zinc-blende GaP in F-43m, Si on Ga's site next to Te on P's site, charge +1, spin 1/2, about C3v symmetry, nucleus: Ga with 4 P at 2.35 to 2.39 Å, 3.93 Å from the atom with the most spin, mean of 6 alike
functional: hybrid DFT (HSE06)
remark: this charge is never the stable one; the isotropic part lacks core polarization
⁶⁹Ga A-tensor eigenvalue of least magnitude: 47.4 MHz
middle principal value of A(⁶⁹Ga) by magnitude: 47.5 MHz
⁶⁹Ga A-tensor eigenvalue of largest magnitude: 59.6 MHz

the gas-phase reaction Ta(SiH3)Cl4 → TaCl4 + SiH3
functional: a collision-limit estimate on CCSD(T)//PBE0-D3(BJ)
remark: not checked against measurements
log10 of an upper bound on the high-pressure rate constant in s⁻¹ at 200 °C: -2.5
log10 of an upper bound on the high-pressure rate constant in s⁻¹ at 300 °C: 1.0

Mo₃Si in #223, P at a vacancy trap on the Mo sublattice, 6 Mo and 3 Si around the phosphorus atom
functional: PBEsol on rescaled r2SCAN geometries
remark: not checked against measurements
binding energy Eb between the vacancy and the P interstitial (zero-point vibrations omitted, positive if binding is favourable): 6.48 eV
energy released when the vacancy captures an interstitial P atom (positive if exothermic, with r²SCAN zero-point correction): 6.50 eV

hydroxyl-terminated α-Al₂O₃(0001) at a bridging OH coverage of 15.3 nm⁻², C atom (bonded to 3 H and C; one of 6 alike) of intact adsorbed In(acac)3, coverage = 0.73/nm2
functional: HSE06 ΔSCF on r2SCAN+rVV10 geometries
remark: its lab check passed, but had no case like this
C 1s BE (vs. E_vac of the adsorbate-free surface, one-point calibration to experiment): 289.63 eV

NiSi2 in Fm-3m, randomly placed F atoms on Si sites, 5.8 per 100 lattice sites, or 9% of the Si sites, atoms at rest, averaged over directions
functional: PBEsol + Kubo-Greenwood
remark: many defects may have changed form on relaxing; not fully relaxed
electrical resistivity in the T → 0 limit: 134 micro-ohm cm
ρ_res/c (c = defect concentration): 23 μΩ cm per % of sites

SrF₂ in #225, cubic fluorite phase
functional: DFT (r2SCAN)
a: 5.789 Å
lab value: a = 5.78 Å

Si₀.₅Ge₀.₅(100)-2×1 with one H saturating the dangling bond of each dimer atom, etch step (*Ge)2(*SiH)Ge• + Cl2(g) → (*Ge)2(*SiH)GeCl + Cl(g) (the dangling bond taking Cl from Cl2), 1.22 nm² surface cell
functional: rev-vdW-DF2//r2SCAN+rVV10
remark: not checked against measurements; one random arrangement of the alloy; other bonds change too
desorption energy of the gas-phase product: 1.79 eV

SnCu₃ in #59, D0a, b < c < a, uniaxial tension along [100], other stresses relaxed
functional: DFT (r2SCAN)
lowest vibrational frequency of a small supercell strained 8.8% in tension (rigid translations removed, imaginary shown as negative): 0.70 THz

diamond-cubic Ge in Fd-3m, Bi on Ge's site next to S on Ge's site, at the measured lattice, charge -1
functional: DFT (r2SCAN)
remark: such values missed their lab check; one k-point can split like atoms by about 0.3 eV
initial-state EB(defective) − EB(pristine) for Ge 2p, averaged over 2 atoms 4.2 Å from the defect center: -0.47 eV
initial-state EB(defective) − EB(pristine) for Ge 2p, averaged over 2 atoms 4.3 Å from the defect center: -0.23 eV
initial-state EB(defective) − EB(pristine) for Ge 2p, averaged over 2 atoms 4.7 Å from the defect center: -0.28 eV
initial-state EB(defective) − EB(pristine) for Ge 2p, averaged over 3 atoms 4.9 Å from the defect center: -0.15 eV

rock-salt MgO, Au(Mg) center, charge +2, spin 1/2, about D4h symmetry, nucleus: O with 1 Au at 2.02 Å and 5 Mg at 2.15 to 2.26 Å, 2.02 Å from the atom with the most spin, mean of 4 alike
functional: hybrid DFT (HSE06)
p contribution to the site's PAW-sphere spin magnetisation: 0.022 electrons

4H-SiC in P63mc, Cl on C's site next to vanadium (V, which isn't a vacancy) on Si's site, 4H polytype, charge -1, spin 3/2, on the hexagonal site of C and the hexagonal site of Si, about Cs symmetry, nucleus: C with 4 Si at 1.87 to 1.89 Å, 3.3 Å from the atom with the most spin
functional: DD-PBE0 on HSE06 geometries
A_iso(¹³C): 6.31 MHz
b(¹³C) (where A∥ = a + 2b): 1.09 MHz
Voronoi spin population of the atom: 0.029 electrons

C54-TiSi₂(111) surface step SiH₃CH₃(a) → SiH₂CH₃(a) + H(a) (Si-terminated, 10.3 CH₃/nm² preadsorbed), surface cell area 1.36 nm²
functional: harmonic transition-state theory on r2SCAN+rVV10//rev-vdW-DF2
remark: the same calculation in rev-vdW-DF2 missed its lab check on clean surfaces' barriers; the surface itself rearranges; the layer rearranges into a lower form than its reference; the layer has a lower arrangement that the search missed; the barrier may be too high, as the path starts above the reactants' lowest state; counts from the reactant's rearranged layer; may include a further rebuilding of the surface
log10 of the forward rate constant in s⁻¹ at 200 °C: -13.6
log10 of the forward rate constant in s⁻¹ at 300 °C: -9.4
log10 of the forward rate constant in s⁻¹ at 400 °C: -6.4

hmds⁻ + GeH₃ channel of dissociative electron attachment to gaseous GeH₃(hmds), hmds: bis(trimethylsilyl)amido
functional: r2SCAN-D4//ωB97X-D3(BJ)
remark: not checked against measurements
reaction threshold energy from thermochemistry at 0 K: 1.04 eV

amorphous In-Zn oxide (In:Zn = 2:1), Zn atom (bonded to 4 O; 2.83 Å from the defect) at an O vacancy (charge +2; the missing O was bonded to 3 In; nearest metals In at 2.4 Å, In at 2.5 Å, Zn at 2.8 Å, In at 3.2 Å and In at 3.4 Å)
functional: LAK on r2SCAN geometries
remark: such values missed their lab check; a learned potential made the glass
nuclear quadrupole coupling constant C_Q of ⁶⁷Zn: -15.3 MHz

a Si dangling bond (backed by two C and one N) with P in place of the Si near the interface of nitrided SiO2 on 4H-SiC(11-20), 0.7 Å into the 4H-SiC from interface 2
functional: hybrid DFT (HSE06)
remark: one site in one model; this method missed its lab check
isotropic part of the P3̄1 hyperfine tensor on the atom with the most spin, charge state -1: 478.4 MHz

selenium-doped c-BN (F-43m) (Se on 6.25% of N sites, 5.3×10²¹ Se atoms per cm³), neutral dopants arranged periodically, fixed undoped r2SCAN cell, without spin-orbit interaction
functional: DFT (r2SCAN)
remark: the same calculation in HSE06 missed its lab check
calculated ΔEg (undoped host, same electron density, jellium background): -0.047 eV
optical effective mass for the same electron doping modelled by a uniform neutralising background instead of dopants: 0.478 m_0
unscreened plasma frequency of the undoped host with the same number of electrons in a jellium background: 3.91 eV

CdTe (F-43m) with Li on 3.12% of the Cd sites (4.5×10²⁰ cm⁻³), periodic array of neutral dopants, at the undoped r2SCAN+rVV10 lattice, no spin-orbit coupling
functional: HSE06 on r2SCAN geometries
remark: not checked against measurements
free-hole-to-acceptor ratio p/NA: 1
calculated host bandgap before doping: 1.543 eV

ordered Hf₀.₅Zr₀.₅O₂ in #7, Ga(Hf)–V(O) center, at an O site coordinated by 2 Hf and 1 Zr (mean distance 2.11 Å), magnetic moment 0 μB in charge state +1 and 1 μB in charge state 0, metastable configuration in charge state +1
functional: hybrid DFT (HSE06)
remark: one charge is never the lowest (negative U); the host also self-traps holes; such barriers missed their lab check, and real ones can be far lower
Eb,p (classical, CC diagram, q = 0 before capture): 1.35 eV
Marcus activation energy for hole capture by the defect in charge state 0: 1.50 eV

NiSi in Pnma, free-standing 1.28 nm thick (100) film, 20 atomic layers, both faces Si-terminated and cut 0.87 Å above the next Ni layer, with 5.4 H atoms/nm² adsorbed in an ordered layer on the top face, 300 K, current along [001]
functional: DFT (r2SCAN)
remark: not checked against measurements
ballistic Landauer conductance per width: 4.38 G₀/nm
ballistic conductance normalised to cross-sectional area: 0.265 ×10¹⁵ S/m²
ballistic conductance per area normalized to the bulk value: 0.528
fraction of bulk conductivity at the same constant scattering time: 0.331
G_bal/G_bal,clean along the same crystal direction: 0.694

one C atom on free-standing monolayer 1H-MoS2 with one S vacancy in the upper face
functional: rev-vdW-DF2 on r2SCAN+rVV10 geometries
remark: r2SCAN+rVV10 missed the one such barrier measured; bonds of the sheet break open; new bonds form within the sheet; partly strain, at r2SCAN+rVV10's lattice constant
TS energy for crossing the sheet (free-atom reference): -2.63 eV

atomic Cl adsorbed on Si-terminated CoSi2(111) precovered with 5.4 Co per nm², 1.12 nm² cell
functional: r2SCAN+rVV10//rev-vdW-DF2
remark: the same calculation in rev-vdW-DF2 missed its lab check on clean surfaces; may include the slab's own magnetism
adsorption energy ΔE_ads (exothermic negative): -3.54 eV
E_ads − E_ads(clean surface), positive if weaker: -0.17 eV

Si3Ge (P-4m2) with Cd on 2.08% of the Si sites (7.5×10²⁰ cm⁻³), ordered alloy, periodic array of neutral dopants, site beside 2 Si and 2 Ge, at the undoped r2SCAN lattice, site symmetry mm2, no spin-orbit coupling
functional: LAK on r2SCAN geometries
remark: not checked against measurements; another form is close in energy, and other methods may prefer it; its carriers are neither clearly free nor bound; the valence band edge is ill-defined
calculated centre of gravity of the minority-spin impurity band in the band gap above the top of the valence band: 0.33 eV
calculated lower edge of the minority-spin impurity band in the gap relative to the VBM: 0.10 eV
calculated minority-spin in-gap impurity band maximum above the valence band edge: 0.72 eV
electron filling of the in-gap impurity band (minority spin): 12 %
degree of localisation on Cd of the minority-spin impurity band in the gap: 16 %
weight of the minority-spin in-gap impurity band on the neighbors of Cd: 35 %

NaCl-type Al₀.₇₅Sc₀.₂₅N with 8.33% Mg and 8.33% Si substitution on the cation sublattice, σ = 0, single SQS configuration, Al₂₈Sc₁₂Si₄Mg₄N₄₈
functional: HSE06 on r2SCAN+rVV10 geometries
remark: not checked against measurements
valence band top measured from that of the wurtzite phase, using anion alignment: 0.71 eV
conduction band minimum relative to that of the wurtzite phase, anion-aligned: -0.33 eV

a-In–Ga–Zn–O with cation ratio In:Ga:Zn = 3:2:1, O atom (bonded to 2 Ga and 1 Zn; 2.81 Å from the defect) at an O vacancy holding one H (charge -1; as H on metal; the missing O was bonded to 2 In, 1 Ga and 1 Zn; nearest metals Ga at 1.9 Å, Zn at 2.1 Å, In at 2.2 Å, In at 2.4 Å and In at 3.6 Å)
functional: DFT (r2SCAN)
remark: not checked against measurements; a learned potential made the glass; it may ionize in a larger cell; metals trap two of the electrons, and in HSE06 such forms are almost never as stable as charge +1; without the cell's charged background, about 0.2 eV higher per unit of positive charge; with the core hole its sign may differ
initial-state contribution to the O 1s binding energy shift from the average over O atoms in the defect-free film: 0.31 eV
ΔEB(O 1s, initial state) with respect to the same site in the defect-free cell: 0.01 eV